At the SevenNet-l3i5 (machine-learned potential) level, NiPdGe in P4/nmm, No. 129 (-0.5% uniaxial strain along [001]) shows an E_strain of 0.149 meV atom⁻¹ and an applied uniaxial stress (σ > 0 for tension) of -0.702 GPa.
At the DFT-r2SCAN level, TiHfGeSi3 in C2, No. 5 shows a resistivity ρ at 300 K of 13 μΩ·cm.
At the DFT-HSE06 level, Mg2Cd3S5 in Imm2 shows a calculated band-gap energy of 2.7 eV.
According to DFT (LDA), YLuH4S4Cl2 in Pm (remark: doubtful) has a hole effective mass (harmonic mean over directions) of 0.823 m_0.
At the mBEEF level, AlCuCoTa in F-43m, No. 216 shows a cell volume per atom of 13 Å^3/atom.
At the r2SCAN+SOC level, Cu5Ge in R32, No. 155 shows a N(E) within ~0.2 eV of EF of 0.274 states/eV per atom.
At the DFT-HSE06 level, Ba3N2 in R-3c shows a calculated band-gap energy of 0.8 eV.
At the BLYP level, La2PtSn3 in Imm2 shows a calculated band-gap energy of 0.0 eV.
According to DFT-PBEsol, YCd2Si2 in I4/mmm, No. 139 has a (ρλ)_c of 11.43 10⁻¹⁶ Ω m².
According to MEAM (force field), beta-MnNi (+1.6% uniaxial strain along [110]) has a lowest ω_opt(Γ) (< 0 if imaginary) of 292.4 cm-1.
At the DFT-HSE06 level, CuTaGe2 in P4/nmm, No. 129 shows a lowest ω_opt(Γ) (< 0 if imaginary) of 76.36 cm-1.
At the DFT (LDA) level, Pd3TaTi4 in P4/mmm, No. 123 (remark: doubtful: it includes the strain energy of another functional's geometry) shows a heat of formation of -0.4 eV/atom.